Computed values

CsAuS (100) surface [Cmcm], slab thickness = 10.4 Å; DFT (LDA); ionization potential (IP): 4.3 eV
RhPt2Sn4 [R-3m]; DFT (PBEsol); density of electronic states g(E) within roughly 0.2 eV on either side of the Fermi level: 0.347 states/eV per atom; isotropic shear modulus μ (Hill approximation): 42.06 GPa; isotropic Young's modulus in the Voigt–Reuss–Hill (VRH) scheme: 113.7 GPa; elastic tensor component C11: 173.1 GPa; elastic tensor component C12: 117.6 GPa; elastic tensor component C13: 90.96 GPa
SnGe6 [R-3m], neutral H interstitial, 42-atom cell; EV93; density of electronic states g(E) within roughly 0.4 eV on either side of the Fermi level: 0.090 states/eV per atom
AuAgS4 [P2/c], Se at the S position (site 1 of 2), 1 out of 16; DFT (r2SCAN); lattice constant a: 8.068 angstrom; unit cell dimension b: 4.258 angstrom; unit cell dimension c: 8.694 angstrom; average nearest-neighbor distance at the doped site: 2.220 angstrom; atomic volume change ΔΩ/Ω0: 0.982 %
ZrMnP [Pnma]; DFT (PBEsol); mean atomic volume: 14 A^3/atom
ordered PtSe0.5S0.5 [P4/mmm]; WC (remark: doubtful: it includes the strain energy of another functional's geometry); PtS–PtSe mixing energy (Fm-3m endmembers as reference): 35.21 meV per atom
Sc2MnS4 [Fd-3m], neutral S vacancy, 28-atom cell, from the pure elements; DFT (r2SCAN) (remark: not the ground state); E_f: 5.0 eV
HgIn4P4S (11-20) surface [R3m], slab thickness = 4.2 Å; N12-SX; calculated minimum direct energy gap: 2.619 eV
LaAuSi [P-6m2]; MS1; density of electronic states g(E) within roughly 0.2 eV on either side of the Fermi level: 0.655 states/eV per atom; Fermi-surface average of vF: 3.022 10⁵ m/s
CuZn3Ga (010) surface [Cmcm], slab thickness = 23.0 Å; DFT (PBEsol); workfunction: 4.3 eV
ordered Hf0.4Zr0.6Se1.4Te0.6 [P1], P at the Se position (site 4 of 7), 1 out of 14; DFT (LDA); density of electronic states g(E) within roughly 0.4 eV on either side of the Fermi level: 0.193 states/eV per atom
Pb3Sn2Se5 (11-20) surface [R-3m], slab thickness = 4.3 Å; DFT (r2SCAN); surface energy: 0.2 J m⁻²
LaZnSi (110) surface [I41md], slab thickness = 7.5 Å; r²SCAN+SOC (remark: doubtful: it includes the strain energy of another functional's geometry); surface energy: 1.2 J m⁻²
RhAgTe4 [P2/m], Cd at the Ag position, 1 out of 4; DFT (r2SCAN); density of electronic states g(E) within roughly 0.4 eV on either side of the Fermi level: 0.358 states/eV per atom
CoNi2Cu2 [P-3m1]; PBEsol+DMFT; calculated energy gap: 0.0 eV
chalcopyrite-type ZnSnP2, Mg at the Sn position, 1 out of 10; r²SCAN+D3(BJ) (remark: doubtful: the moment doesn't fit the electron count, so bands are partly filled on this k-mesh); total magnetic moment per cell: 0.841 μB; largest single-site spin moment (m_max): 0.050 μB